Calculated properties

Within r²SCAN's bands fitted to HSE06's (with spin-orbit coupling), AgMg2InS4 (silver magnesium indium sulfide) (#31) (temperature: 600, bands: hse06, carriers: electrons, doping: 19) is found to have a bandgap of the input band structure (HSE06 with SOC) of 2.90 eV. Within r²SCAN's bands fitted to HSE06's (with spin-orbit coupling), AgCd2AlS4 (Pmn21) (temperature: 600, bands: hse06, carriers: electrons, doping: 19) is found to have a bandgap of the input band structure (HSE06 with SOC) of 2.62 eV. Within r²SCAN's bands fitted to HSE06's (with spin-orbit coupling), BaSnI4 (barium tin iodide) (#13) is found to have a bandgap of the input band structure (HSE06 with SOC) of 3.01 eV. AgInS2 (P-4m2) was studied in r²SCAN's bands fitted to HSE06's (with spin-orbit coupling), where its bandgap of the input band structure (HSE06 with SOC) equals 1.32 eV.